According to r2SCAN, an O atom (bonded to 2 Ga and 1 Zn; 3.70 Å from the defect) at an O vacancy holding one H (charge -1; as H on metal; the missing O was bonded to 2 In and 2 Zn; nearest metals In at 1.7 Å, Zn at 1.8 Å, In at 2.1 Å, Zn at 2.3 Å and Ga at 3.4 Å) in InGaZnO₄ (amorphous, low density, 5.24 g/cm³) (remark: not checked against measurements; a learned potential made the glass; it may ionize in a larger cell; metals trap two of the electrons, and in HSE06 such forms are almost never as stable as charge +1; without the cell's charged background, about 0.2 eV higher per unit of positive charge; with the core hole its sign may differ) has an initial-state contribution to the O 1s binding energy shift from the average over O atoms in the defect-free film of -0.28 eV and an initial-state O 1s core-level shift (CLS) from the same atom's binding energy in the pristine structure of -0.02 eV.